Cu(hfac)2/O3 thermal ALD of Cu on Cu(111) (doses: 10 Pa for 2 s then 100 Pa for 10 s, with 5 s purges, hfac: hexafluoroacetylacetonate) was studied in a mean-field microkinetic model on optB88-vdW//rev-vdW-DF2 (worse than guessing on published processes) (remark: this model missed its lab check; the growth of metal is probably false, as such processes give oxides; the precursor already loosens a ligand as it lands; the model has no sink for the precursor's carbon, so any that stays limits growth; saturation is unsure, as dense layers rebuild the surface; no growth of Cu, with solid C favoured; that may be false, as this functional puts deposition too far uphill), where its net growth per cycle (GPC) of Cu at 200 °C equals 0.00 atoms/nm², its net growth per cycle (GPC) of Cu at 300 °C equals 0.00 atoms/nm² and its net growth per cycle (GPC) of Cu at 400 °C equals 0.00 atoms/nm².